DFT results

Formula & System & Functional & Remark & Result \\
\hline
AsGaIn≡As• defect near the interface of Al2O3 on As-ended In0.5Ga0.5As(001) & 1.3 Å into the In0.5Ga0.5As from interface 1, the upper As-terminated (001) face of In0.5Ga0.5As against Al2O3, total charge 0, reaction: As-H + HF → As-F + H2 & HSE06 + transition-state theory with a kT/h prefactor & one path at one site in one model; an end point may not be fully relaxed; more than one step, with one saddle converged; not checked against measurements & log10 k_−1 (k_−1 in s⁻¹, reverse step, ZPE-corrected) at 125 °C -2.1; log10 k_−1 (k_−1 in s⁻¹, reverse step, ZPE-corrected) at 400 °C 4.3 \\
single Ru adatom on Cl-terminated Si(111) (one Cl per surface Si atom) & - & r2SCAN+rVV10 & this method missed its lab check on metal adatoms; the adatom is metastable, as it's lower once it enters or rearranges the surface; it lies within the top layers, so is no ordinary adatom; may depend on the cell and k-mesh & ΔE_ads from the free atom (negative = exothermic) -4.363 eV \\
Ruddlesden-Popper Sr2TiO4 with Ti-site Zr substitution (x = 1/4 per formula unit) & stress-free, space group P4/m, the ideal Ruddlesden-Popper cell's axes a ≤ b, single domain at 0 K and fixed strain & r2SCAN+rVV10 with PBEsol's Born charges and ε∞ & this method missed its lab check & large-signal permittivity along b over ±1 MV/cm 73.8; field-induced polarization along b at 1 MV/cm 6.45 μC cm⁻²; volumetric capacitive energy density at 1 MV cm⁻¹ along b 2.98 J/cm³ \\
MnP-type tungsten phosphide & r2SCAN structure, axes b < a < c & r2SCAN + Boltzmann transport with a constant mean free path & this method missed its lab check; so anisotropic that a polycrystal's value can lie far from the mean & apparent carrier conc. n_Hall at 295 K (from magnitude of avg. R_H) 2.86 ×10²² cm⁻³; μ_H(295 K) per nm of mean free path 1.27 cm² V⁻¹ s⁻¹ \\
clean Cu(111) & reaction SiMe2(C2H4CF3)(NMe2) → C7H15F3NSi* + H* (by C-H scission; SiMe2(C2H4CF3)(NMe2) = (dimethylamino)dimethyl(3,3,3-trifluoropropyl)silane), 0.88 nm² cell & r2SCAN+rVV10 & not checked against measurements & ΔE_rxn (separated reactants → adsorbed products) -0.41 eV \\
H2O2 on clean anatase TiO2(101) & coverage 0.86 per nm², intact & rev-vdW-DF2//r2SCAN+rVV10 & - & E_ads (negative for stable adsorption) -0.95 eV \\
β-silicon nitride & point defect Ti_Si, charge -2, spin 1, about Cs symmetry, nucleus: Si with 4 N at 1.64 to 1.74 Å, 3.17 Å from the atom with the most spin & PBEsol on HSE06 geometries & - & Voronoi atomic spin population ρ 0.013 electrons \\
vapor-phase oxidative addition (OA) step Rh(CH2CHCH2)(CO)2 + HI → RhH(CH2CHCH2)I(CO)2 & - & ωB97X-D3(BJ) & the path may end in a higher isomer of the product & entropy of reaction at 298 K and 1 bar -158.1 J/(mol K); vibrational zero-point term in Δ_rH 14.4 kJ mol⁻¹ \\
Si2H6 adsorbed on Ni-terminated δ-Ni2Si(100) (axes b < a < c) & - & r2SCAN+rVV10//rev-vdW-DF2 & the same calculation in rev-vdW-DF2 missed its lab check & adsorption energy (negative values indicate binding) -3.45 eV; formation energy with SiH4(g) and H2(g) as reference states -3.32 eV \\
am-SiO2 with a surface OH concentration of 4.1 per nm² & surface O atom (bonded to H and Si, and to Mg of the adsorbate; 0.4 Å below the adsorbate-free surface's top heavy atom) beside the adsorbed product of the step O-H* + O-Mg(C5H5)* → (O)2Mg* + CpH (earlier: MgCp2 binds at O-H and loses Cp as CpH), coverage 0.69 per nm² & r2SCAN ΔSCF on r2SCAN+rVV10 geometries & its lab check passed, but had no case like this; one small patch, and a learned potential made the glass; the surface is metastable, as it has a lower form; the product may have lower forms & O 1s XPS peak position on a binding-energy scale zeroed at the adsorbate-free surface's vacuum level and calibrated with one measured line 540.55 eV; ΔBE(O 1s) vs. the substrate peak 2.34 eV; initial-state O 1s chemical shift referenced to the substrate signal 1.72 eV; final-state contribution to the O 1s core-level shift relative to the substrate peak 0.62 eV \\
gas-phase ion-pair formation e⁻ + GeEt → Ge⁻ + C2H5⁺ + e⁻ & - & PBE0-D3(BJ)//ωB97X-D3(BJ) & not checked against measurements & 0 K thermochemical limit for the reaction 9.25 eV \\
bare TiN(100) slab & reaction [C5H7O2]* + HfCl4 → Cl* + [C5H7O2]HfCl3* at a full inhibitor layer of acetylacetone (enol) (bound by Hacac → C5H7O2* + ½ H2; 3.4 per nm²), less one molecule per cell,, 1.78 nm² cell, gas at 10 Pa & transition-state theory on rev-vdW-DF2//r2SCAN+rVV10 & not checked against measurements; from a constrained structure, not a true saddle; in the adsorbed product the ligand only bridges to the surface; the product can fall back, so it assumes a further step that takes 1 s; the top may be a constrained point on the way into the layer; with estimated vibrations & log10 of the net rate per site in s⁻¹ at 150 °C, ignoring competing reactions -1.0; log10 of the net rate per site in s⁻¹ at 250 °C, ignoring competing reactions -3.3; log10 of the net rate per site in s⁻¹ at 350 °C, ignoring competing reactions -4.9 \\